Calculated properties

| compound | space group | case | functional | remark | result |
|---|---|---|---|---|---|
| amorphous In-Zn oxide (In:Zn = 2:1) | - | O atom (bonded to 2 In and 2 Zn; 3.35 Å from the defect) at interstitial H (charge +1; as a hydroxyl; nearest metals In at 2.6 Å, In at 2.7 Å, In at 2.7 Å, Zn at 2.8 Å and In at 2.9 Å) | HSE06 on r²SCAN geometries | such values missed their lab check; a learned potential made the glass; includes a lasting rearrangement of the glass | ¹⁷O quadrupolar coupling constant C_Q 3.48 MHz |
| alpha-Al2O3 | R-3c | Si on Al's site next to interstitial H, net spin 0 μB at charge 0 and 1 μB at charge -1 | HISS + one-dimensional multiphonon theory with HSE06 coupling | from an extrapolated curve; such values missed their lab check badly, and real capture can be far faster | electron capture cross-section σ<sub>n</sub> at 300 K via direct multiphonon emission, defect charge q = 0 before capture 4.9e-14 cm² |